crystal & symmetry & system & theory & result \\
\hline
PtCuY$_2$ & Fm$\bar{3}$m & - & r²SCAN & DOS near E$_F$ (about ±0.2 eV) 0.586 states/eV per atom; average band velocity magnitude at E$_F$ 5.813 10⁵ m/s; isotropically averaged Drude plasma energy 5.287 eV; ρ × λ (directional average) 11.16 10⁻¹⁶ Ω m² \\
Ag$_2$MgGeS$_4$ & I$\bar{4}$ & - & GGA-PBEsol & electron effective mass 0.17 mₑ \\
VZrBr$_6$ & P$\bar{3}$1m & - & LDA+U & largest local magnetic moment (spin contribution) 2.531 Bohr magnetons \\
Ba2LaTaO6 & R-3 & -1.2% biaxial strain in the (10-10) plane & r²SCAN & E$_{strain}$ 2.028 meV atom⁻¹; mean in-plane stress (negative in compression) -1.957 GPa \\
Be$_2$SiCN$_4$ & I2$_1$2$_1$2$_1$ & - & r²SCAN & volumetric mass density 3.170 g cm⁻³; average nearest-neighbor distance ⟨d$_{NN}$⟩ 1.579 Å; lattice constant a 5.458 Å; lattice parameter b 6.504 Å; lattice parameter c 6.736 Å; average distance d$_{avg}$ from C to the 2 nearest atoms 1.511 Å \\
NbTaHf$_2$Ge$_2$ & Immm & - & r²SCAN & volume per atom 18.2 Å3/atom \\
LaOsSi3 & I4mm & -1% biaxial strain in the (001) plane & GGA-PBEsol & volume per atom 17.7 Å3/atom \\
Pd$_2$PtHf & P4/mmm & - & r²SCAN & electrical resistivity at 300 K 10.4 uOhm cm \\